barium strontium bismuth oxide Ba$_2$Sr$_4$Bi$_3$O$_2$ (#139), (101)-oriented surface, film thickness 14.9 Å
functional: r2SCAN
density of states within about 0.2 eV of the Fermi energy: 0.597 states/eV per atom

hexagonal LaH3O3 (P63/m), (0001) surface, 5.7 Å film
functional: BLYP
ionization potential: 5.2 eV

Mg2Pb5Se7 (P-1), Au substituting for Mg, 1 in 4
functional: SCAN+rVV10
remark: doubtful: it includes the strain energy of another functional's geometry
energy of substitution: 3.3 eV

NbPd$_2$ intermetallic (#139), (110)-oriented surface, film thickness 4.7 Å
functional: r²SCAN+rVV10
calculated energy band gap: 0.0 eV

Fe$_5$Ir intermetallic (#65), (100)-oriented surface, film thickness 8.1 Å
functional: PBEsol
γ$_{surf}$: 2.8 J/m²

Ti2V2W3 (R-3m), (10-11) surface, 7.5 Å film
functional: PBEsol
calculated energy band gap: 0.0 eV

LiInSi2O6 (C2/c), Al substituting for Si, 1 in 8
functional: PBEsol
total spin magnetic moment of the cell: 1 μ_B
highest spin magnetic moment among all atomic sites: 0.304 μ_B

Ca$_2$PtAu intermetallic (#123), (110)-oriented surface, film thickness 12.4 Å
functional: PBEsol
E$_{vac}$ − E$_F$: 3.0 eV